compound; space group; system; theory; result
Ge3SbO4F3; R3; -; r2SCAN+rVV10; "volumetric mass density 4.432 g/cm^3; ⟨dNN⟩ 1.897 Å; length of lattice vector a 12.34 Å; lattice parameter c 3.927 Å; Sb-site bond length averaged over the 4 nearest neighbours 1.924 Å"
Na2SiSTe2; I4mm; -; DFT-PBEsol; "volumetric mass density 3.648 g/cm^3; ⟨dNN⟩ 2.657 Å; length of lattice vector a 3.766 Å; lattice parameter c 23.20 Å; average distance from the Na site to the atoms in its nearest-neighbour shell 3.050 Å"
PbBi2FeO6; R3; R3 configuration, 29% heteroatomic pairs; DFT-r2SCAN; "volumetric mass density 8.902 g/cm^3; ⟨dNN⟩ 2.109 Å; length of lattice vector a 5.837 Å; lattice parameter c 29.48 Å"
Bi4AuPd3Sr2; P-4m2; -; DFT-r2SCAN; "volumetric mass density 9.686 g/cm^3; ⟨dNN⟩ 2.918 Å; length of lattice vector a 4.861 Å; lattice parameter c 11.08 Å; Au-site bond length averaged over the 4 nearest neighbours 2.844 Å"
NiMn3Fe4; Pmmm; -; DFT-PBEsol; "volumetric mass density 8.657 g/cm^3; ⟨dNN⟩ 2.393 Å; length of lattice vector a 2.767 Å; lattice parameter b 3.942 Å; lattice parameter c 7.858 Å; average distance from the Mn site to the atoms in its nearest-neighbour shell 2.527 Å"
VZr3; Cmcm; -; DFT-r2SCAN; "volumetric mass density 6.468 g/cm^3; ⟨dNN⟩ 2.822 Å; length of lattice vector a 9.918 Å; lattice parameter b 10.06 Å; lattice parameter c 3.340 Å; Zr-site bond length averaged over the 14 nearest neighbours 3.249 Å"
MoHf4S8Te2; P3m1; -; rVV10; "volumetric mass density 6.250 g/cm^3; ⟨dNN⟩ 2.588 Å; length of lattice vector a 3.653 Å; lattice parameter c 30.38 Å; Mo-site bond length averaged over the 3 nearest neighbours 2.465 Å"
TiHf4S5Se5; P3m1; -; r2SCAN+D3(BJ); "volumetric mass density 6.296 g/cm^3; ⟨dNN⟩ 2.568 Å; length of lattice vector a 3.654 Å; lattice parameter c 30.04 Å; Ti-site bond length averaged over the 6 nearest neighbours 2.525 Å"